Relaxed structures from a DFT study of these cases:
- atomic Cl on the Ti(0001) surface; 1.9 Cl atoms/nm²
- subsurface interstitial Cl under the Ti(0001) surface; 1.9 Cl atoms/nm²
- inward diffusion of Cl at the Ti(0001) surface; 1.9 Cl atoms/nm²
- outward diffusion of Cl at the Ti(0001) surface; 1.9 Cl atoms/nm²
- the transition state for diffusion of Cl into the Ti(0001) surface; 1.9 Cl atoms/nm²

They can include metastable forms, forms that only their symmetry keeps from distorting, and reference structures, such as a clean host or a free molecule. Many lattices were held, and may come from another functional. Learned potentials proposed many of the starting structures, and made any amorphous part.

A slab (1 Cl and 42 Ti atoms), relaxed in rev-vdW-DF2 with the first 14 atoms held:
43
Lattice="7.7096 0 0 -3.8548 6.6767 0 0 0 25" pbc="T T F"
Ti 6.058 0.318 5.5
Ti 1.101 1.272 5.5
Ti 3.855 2.225 5.5
Ti -1.101 3.179 5.5
Ti 1.652 4.133 5.5
Ti 4.405 5.087 5.5
Ti -0.551 6.041 5.5
Ti 4.406 0.636 7.805
Ti -0.551 1.59 7.805
Ti 2.203 2.543 7.805
Ti 4.956 3.497 7.805
Ti 0 4.451 7.805
Ti 2.753 5.405 7.805
Ti -2.203 6.359 7.805
Ti 6.055 0.315 10.138
Ti 1.11 1.275 10.139
Ti 3.854 2.229 10.138
Ti -1.098 3.178 10.138
Ti 1.652 4.133 10.146
Ti 4.398 5.093 10.139
Ti -0.553 6.031 10.139
Ti 4.387 0.642 12.415
Ti -0.548 1.569 12.415
Ti 4.97 3.509 12.415
Ti -2.203 6.358 12.425
Ti 2.194 2.568 12.453
Ti 0.024 4.445 12.455
Ti 2.736 5.386 12.453
Ti 6.05 0.288 14.751
Ti 1.168 1.281 14.776
Ti 3.833 2.243 14.751
Ti -1.075 3.184 14.75
Ti 4.362 5.136 14.776
Ti -0.574 5.974 14.779
Ti 1.651 4.13 14.936
Ti 4.385 0.623 16.854
Ti -0.531 1.573 16.853
Ti 4.956 3.517 16.852
Ti -2.205 6.355 16.952
Ti 2.236 2.517 17.094
Ti -0.038 4.427 17.094
Ti 2.755 5.44 17.093
Cl 1.651 4.13 18.917

A slab (1 Cl and 42 Ti atoms), relaxed in rev-vdW-DF2 with the first 14 atoms held:
43
Lattice="7.7096 0 0 -3.8548 6.6767 0 0 0 25" pbc="T T F"
Ti 6.058 0.318 5.5
Ti 1.101 1.272 5.5
Ti 3.855 2.225 5.5
Ti -1.101 3.179 5.5
Ti 1.652 4.133 5.5
Ti 4.405 5.087 5.5
Ti -0.551 6.041 5.5
Ti 4.406 0.636 7.805
Ti -0.551 1.59 7.805
Ti 2.203 2.543 7.805
Ti 4.956 3.497 7.805
Ti 0 4.451 7.805
Ti 2.753 5.405 7.805
Ti -2.203 6.359 7.805
Ti 6.04 0.332 10.145
Ti 1.103 1.277 10.135
Ti -1.095 3.188 10.126
Ti 1.642 4.112 10.14
Ti 4.411 5.085 10.116
Ti 3.849 2.201 10.157
Ti -0.525 6.041 10.163
Ti -0.543 1.59 12.436
Ti 4.99 3.476 12.41
Ti 2.751 5.374 12.382
Ti -2.239 6.374 12.409
Ti 4.413 0.602 12.524
Ti 2.21 2.572 12.505
Ti -0.028 4.414 12.496
Ti 6.27 0.298 14.741
Ti 1.112 1.349 14.732
Ti 3.849 2.31 14.742
Ti 4.387 5.018 14.688
Ti -0.746 5.998 14.731
Ti -1.161 3.096 14.806
Ti 1.604 4.358 14.758
Cl 0.683 2.998 16.465
Ti 4.451 0.393 16.665
Ti -2.534 6.412 16.941
Ti 4.809 3.537 17.001
Ti 2.702 5.433 17.097
Ti 6.787 1.495 17.366
Ti -0.504 4.767 17.402
Ti 2.554 2.064 17.472

A slab (1 Cl and 42 Ti atoms), relaxed in rev-vdW-DF2 with the first 14 atoms held:
43
Lattice="7.7096 0 0 -3.8548 6.6767 0 0 0 25" pbc="T T F"
Ti 6.058 0.318 5.5
Ti 1.101 1.272 5.5
Ti 3.855 2.225 5.5
Ti -1.101 3.179 5.5
Ti 1.652 4.133 5.5
Ti 4.405 5.087 5.5
Ti -0.551 6.041 5.5
Ti 4.406 0.636 7.805
Ti -0.551 1.59 7.805
Ti 2.203 2.543 7.805
Ti 4.956 3.497 7.805
Ti 0 4.451 7.805
Ti 2.753 5.405 7.805
Ti -2.203 6.359 7.805
Ti 6.065 0.327 10.125
Ti 1.093 1.251 10.14
Ti 3.859 2.226 10.115
Ti 1.633 4.148 10.146
Ti 4.407 5.095 10.136
Ti -1.076 3.178 10.162
Ti -0.56 6.016 10.158
Ti 4.442 0.616 12.405
Ti 2.198 2.51 12.384
Ti 4.92 3.513 12.409
Ti 2.761 5.404 12.434
Ti -0.573 1.553 12.495
Ti 0.006 4.417 12.526
Ti -2.198 6.392 12.511
Ti 3.837 2.157 14.681
Ti -1.302 3.136 14.732
Ti 1.865 4.112 14.739
Ti 4.418 5.164 14.733
Ti -0.549 6.126 14.741
Ti 6.007 0.238 14.8
Ti 1.053 1.501 14.769
Cl 0.135 0.132 16.474
Ti 0.043 4.196 16.659
Ti 4.613 3.558 16.943
Ti 4.25 0.685 16.991
Ti 2.149 2.586 17.11
Ti -1.068 1.905 17.392
Ti 2.357 5.324 17.361
Ti -1.844 5.871 17.475

A slab (1 Cl and 42 Ti atoms), relaxed in rev-vdW-DF2 with the first 14 atoms held:
43
Lattice="7.7096 0 0 -3.8548 6.6767 0 0 0 25" pbc="T T F"
Ti 6.058 0.318 5.5
Ti 1.101 1.272 5.5
Ti 3.855 2.225 5.5
Ti -1.101 3.179 5.5
Ti 1.652 4.133 5.5
Ti 4.405 5.087 5.5
Ti -0.551 6.041 5.5
Ti 4.406 0.636 7.805
Ti -0.551 1.59 7.805
Ti 2.203 2.543 7.805
Ti 4.956 3.497 7.805
Ti 0 4.451 7.805
Ti 2.753 5.405 7.805
Ti -2.203 6.359 7.805
Ti -1.151 3.268 10.124
Ti 1.6 4.045 10.124
Ti -0.449 6.04 10.124
Ti 6.027 0.341 10.173
Ti 1.137 1.286 10.173
Ti 3.855 2.226 10.199
Ti 4.4 5.049 10.173
Ti -0.588 1.745 12.337
Ti 2.638 5.295 12.337
Ti -2.051 6.313 12.337
Ti 4.41 0.658 12.543
Ti 2.22 2.528 12.543
Ti 4.934 3.49 12.543
Ti 0 4.451 12.457
Cl -0.001 0 13.734
Ti -1.125 3.184 14.903
Ti 1.658 4.111 14.903
Ti -0.536 6.058 14.903
Ti 3.854 2.225 15.011
Ti 5.912 0.346 15.179
Ti 1.198 1.382 15.18
Ti 4.452 4.947 15.178
Ti 0 4.451 17.02
Ti -0.562 1.641 17.192
Ti 2.712 5.371 17.192
Ti -2.154 6.34 17.192
Ti 4.237 0.641 17.289
Ti 2.29 2.686 17.289
Ti 5.034 3.35 17.289

A slab (1 Cl and 42 Ti atoms), relaxed in rev-vdW-DF2 with the first 14 atoms held:
43
Lattice="7.7096 0 0 -3.8548 6.6767 0 0 0 25" pbc="T T F"
Ti 6.058 0.318 5.5
Ti 1.101 1.272 5.5
Ti 3.855 2.225 5.5
Ti -1.101 3.179 5.5
Ti 1.652 4.133 5.5
Ti 4.405 5.087 5.5
Ti -0.551 6.041 5.5
Ti 4.406 0.636 7.805
Ti -0.551 1.59 7.805
Ti 2.203 2.543 7.805
Ti 4.956 3.497 7.805
Ti 0 4.451 7.805
Ti 2.753 5.405 7.805
Ti -2.203 6.359 7.805
Ti 6.048 0.321 10.126
Ti 1.097 1.249 10.145
Ti 3.878 2.227 10.141
Ti -1.104 3.177 10.135
Ti 1.65 4.141 10.116
Ti 4.431 5.094 10.157
Ti -0.563 6.063 10.162
Ti -0.554 1.596 12.437
Ti 2.228 2.56 12.379
Ti 0.005 4.412 12.413
Ti 2.759 5.445 12.409
Ti 4.455 0.624 12.496
Ti 4.932 3.49 12.502
Ti -2.174 6.388 12.525
Ti 1.018 1.469 14.742
Ti 3.69 2.071 14.748
Ti -1.169 3.147 14.734
Ti 1.729 4.162 14.689
Ti 4.34 5.037 14.74
Ti -0.421 5.889 14.734
Ti 6.169 0.303 14.81
Cl 5.318 1.95 16.46
Ti -2.019 6.525 16.67
Ti 0.137 4.131 16.938
Ti 2.812 5.259 17.014
Ti 2.22 2.484 17.09
Ti 4.393 0.032 17.394
Ti -0.282 1.337 17.37
Ti 5.224 4.037 17.469

A slab (1 Cl and 42 Ti atoms), relaxed in rev-vdW-DF2 with the first 14 atoms held:
43
Lattice="7.7096 0 0 -3.8548 6.6767 0 0 0 25" pbc="T T F"
Ti 6.058 0.318 5.5
Ti 1.101 1.272 5.5
Ti 3.855 2.225 5.5
Ti -1.101 3.179 5.5
Ti 1.652 4.133 5.5
Ti 4.405 5.087 5.5
Ti -0.551 6.041 5.5
Ti 4.406 0.636 7.805
Ti -0.551 1.59 7.805
Ti 2.203 2.543 7.805
Ti 4.956 3.497 7.805
Ti 0 4.451 7.805
Ti 2.753 5.405 7.805
Ti -2.203 6.359 7.805
Ti 6.063 0.322 10.142
Ti 1.096 1.281 10.133
Ti 3.854 2.221 10.145
Ti -1.109 3.185 10.144
Ti 1.65 4.134 10.138
Ti 4.4 5.079 10.135
Ti -0.541 6.043 10.134
Ti 4.413 0.642 12.448
Ti -0.559 1.596 12.449
Ti 2.22 2.548 12.43
Ti 4.955 3.491 12.449
Ti -0.012 4.434 12.43
Ti 2.739 5.424 12.43
Ti -2.205 6.364 12.394
Ti 1.087 1.272 14.744
Ti 4.412 5.087 14.736
Ti -0.558 6.053 14.738
Ti 3.86 2.227 14.849
Ti 1.651 4.138 14.762
Ti 6.05 0.337 14.854
Ti -1.113 3.163 14.854
Ti 2.134 2.549 16.936
Ti 0.02 4.505 16.928
Ti 2.78 5.361 16.93
Ti -2.211 6.363 16.905
Ti 4.344 0.573 16.997
Ti -0.475 1.58 17.01
Ti 4.915 3.579 16.996
Cl 5.486 1.916 18.767

A slab (1 Cl and 42 Ti atoms), relaxed in rev-vdW-DF2 with the first 14 atoms held:
43
Lattice="7.7096 0 0 -3.8548 6.6767 0 0 0 25" pbc="T T F"
Ti 6.058 0.318 5.5
Ti 1.101 1.272 5.5
Ti 3.855 2.225 5.5
Ti -1.101 3.179 5.5
Ti 1.652 4.133 5.5
Ti 4.405 5.087 5.5
Ti -0.551 6.041 5.5
Ti 4.406 0.636 7.805
Ti -0.551 1.59 7.805
Ti 2.203 2.543 7.805
Ti 4.956 3.497 7.805
Ti 0 4.451 7.805
Ti 2.753 5.405 7.805
Ti -2.203 6.359 7.805
Ti 3.829 2.34 10.099
Ti -1.119 3.144 10.135
Ti -0.621 5.968 10.149
Ti 6.143 0.282 10.17
Ti 1.182 1.305 10.182
Ti 1.635 4.145 10.195
Ti 4.398 5.102 10.163
Ti 4.349 0.71 12.163
Ti -0.518 1.612 12.42
Ti 2.247 2.608 12.523
Ti 5.018 3.507 12.458
Ti 0.012 4.364 12.465
Ti 2.828 5.308 12.527
Ti -2.313 6.351 12.455
Cl 1.02 6.071 14.015
Ti 4.018 1.75 14.677
Ti -1.068 2.856 14.849
Ti 1.286 1.29 14.857
Ti -1.127 5.621 14.924
Ti 4.206 4.405 15.126
Ti 1.493 4.056 15.193
Ti 6.79 0.062 15.289
Ti 4.422 0.058 16.714
Ti 2.568 2.32 16.977
Ti 5.074 2.827 17.117
Ti -2.511 6.199 17.058
Ti -0.278 4.283 17.169
Ti -0.155 1.58 17.269
Ti 2.698 5.088 17.43

A slab (1 Cl and 42 Ti atoms), relaxed in rev-vdW-DF2 with the first 14 atoms held:
43
Lattice="7.7096 0 0 -3.8548 6.6767 0 0 0 25" pbc="T T F"
Ti 6.058 0.318 5.5
Ti 1.101 1.272 5.5
Ti 3.855 2.225 5.5
Ti -1.101 3.179 5.5
Ti 1.652 4.133 5.5
Ti 4.405 5.087 5.5
Ti -0.551 6.041 5.5
Ti 4.406 0.636 7.805
Ti -0.551 1.59 7.805
Ti 2.203 2.543 7.805
Ti 4.956 3.497 7.805
Ti 0 4.451 7.805
Ti 2.753 5.405 7.805
Ti -2.203 6.359 7.805
Ti 6.053 0.323 10.146
Ti 1.103 1.273 10.138
Ti 3.849 2.217 10.134
Ti -1.091 3.181 10.133
Ti 1.659 4.138 10.145
Ti 4.398 5.097 10.135
Ti -0.551 6.035 10.143
Ti 4.404 0.632 12.448
Ti -0.555 1.575 12.43
Ti 2.191 2.562 12.432
Ti 4.956 3.495 12.394
Ti 0.004 4.457 12.449
Ti -2.181 6.362 12.43
Ti 2.744 5.411 12.451
Ti 3.858 2.233 14.744
Ti -1.104 3.196 14.744
Ti 4.405 5.08 14.736
Ti 1.101 1.265 14.764
Ti 6.051 0.322 14.852
Ti 1.631 4.148 14.857
Ti -0.527 6.042 14.852
Ti -0.519 1.652 16.936
Ti 2.229 2.5 16.936
Ti 4.954 3.501 16.912
Ti -2.254 6.354 16.931
Ti 4.372 0.721 17
Ti -0.058 4.396 17.015
Ti 2.837 5.398 16.984
Cl 1.123 5.737 18.765
